Calculated properties

Calculations on Mo(CO)6 adsorbed on a full inhibitor layer of 1-octanethiol (bound by OctSH → C8H17S* + ½ H2; 5.6 per nm²), less one molecule per cell, on pristine TiN(100) (1.78 nm² periodic slab, gas held at 10 Pa) with transition-state theory on rev-vdW-DF2//r2SCAN+rVV10 (remark: not checked against measurements; its electronic state is in doubt; the reference layer relaxed to a lower form; with estimated vibrations) yield a log10 of the equilibrium site occupancy (fraction of sites) by the intact molecule at 250 °C, neglecting reactions of -9.1.
With r2SCAN+rVV10, we obtain for the reaction O-H* + RuO4 → O-RuO3(OH)* on hydroxylated m-HfO<sub>2</sub>(-111) (2.3 terminal OH/nm², 2.3 bridging OH/nm²) (1.31 nm² of surface per supercell) (remark: this method missed its lab check on barriers; a lower path may exist; the reference surface relaxed to a lower form; the surface rearranged as it relaxed) a transition-state energy relative to the separated reactants of -0.30 eV.
Calculations on the reaction O-H* + Cu(hfac)2 → O-Cu(hfac)* + Hhfac (Cu(hfac)2 = bis(hexafluoroacetylacetonato)copper) on amorphous SiO<sub>2</sub> surface bearing 4.1 OH groups per nm² (2.90 nm² periodic slab, gas held at 10 Pa) with transition-state theory on r2SCAN+rVV10 (remark: this method missed its lab check on sticking probabilities; one patch of a glass that a learned potential made; the slab has a lower form) yield an Arrhenius parameter E<sub>a</sub> for the rate constant from the adsorbed state at 250 °C of 0.84 eV, a log₁₀ of the Arrhenius prefactor for the surface reaction starting from the adsorbed state, in s⁻¹, at 250 °C of 11.9, a log10(k/s⁻¹) from the adsorbed state at 250 °C of 3.8 and a log10 of the probability of reaction per gas-surface collision at 250 °C of -2.9.
With optB88-vdW//r2SCAN+rVV10, we obtain for the reaction C2H5S* → C2H5* + S* at a full inhibitor layer of diethyl disulfide (bound by Et2S2 → 2 C2H5S*; 2.7 per nm²) on bare Cu(111) (1.48 nm² cell) (remark: r2SCAN+rVV10 missed its lab check on layers' densities and losses) an activation energy E<sub>a</sub> of 1.16 eV.
Calculations on the reaction SiH3(NSi2H6) → SiH2(NSi2H6)* + H* at a full inhibitor layer of butanethiol (bound by BuSH → C4H9S* + ½ H2; 6.1 per nm²), less one molecule per cell, on bare W(110) (1.48 nm² cell, gas at 10 Pa) with transition-state theory on rev-vdW-DF2//r2SCAN+rVV10 (remark: not checked against measurements; from a constrained structure, not a true saddle; its electronic state is in doubt; other bonds change too; the reference layer relaxed to a lower form; the top may be a constrained point on the way into the layer; with estimated vibrations) yield a log₁₀ of the net reaction rate per surface site (s⁻¹) at 150 °C, side reactions ignored of -1.9, a log₁₀ of the net reaction rate per surface site (s⁻¹) at 250 °C, side reactions ignored of -1.6 and a log₁₀ of the net reaction rate per surface site (s⁻¹) at 350 °C, side reactions ignored of -1.3.
Calculations on the reaction HfCp2Me2 → C12H15Hf* + H* (by C-H scission; HfCp2Me2 = bis(cyclopentadienyl)dimethylhafnium) at a full inhibitor layer of trimethoxy(propyl)silane (bound by Si(nPr)(OMe)3 → SiC6H15O3* + ½ H2; 1.9 per nm²), less one molecule per cell, on bare Ru(0001) (1.57 nm² cell, gas at 10 Pa) with transition-state theory on rev-vdW-DF2//r2SCAN+rVV10 (remark: not checked against measurements; assumes that the H is carried off; with estimated vibrations) yield a log₁₀ of the net reaction rate per surface site (s⁻¹) at 150 °C, side reactions ignored of 4.1, a log₁₀ of the net reaction rate per surface site (s⁻¹) at 250 °C, side reactions ignored of 4.1 and a log₁₀ of the net reaction rate per surface site (s⁻¹) at 350 °C, side reactions ignored of 4.0.